DFT results

Al solute at the fcc Rh Σ7 (321)[1̄11] STGB, areal solute density 1.23 atoms/nm² by GGA-PBEsol (remark: the same calculation in r2SCAN missed its lab check) → segregation energy at the most stable site, relative to the most stable site in bulk Rh (negative = bound) -0.19 eV